Computed values

formula; symmetry; case; theory; remark; activation energy of Cu's diffusion with 4% of its sites empty, in dynamics under a potential corrected by DFT [eV]
rhombohedral CuZrNS; R-3m, No. 166; element: Cu, temperature: 600, vacancies: 4; PET-MAD corrected by r2SCAN, by classical dynamics; from a line fitted to a curved Arrhenius plot; 0.21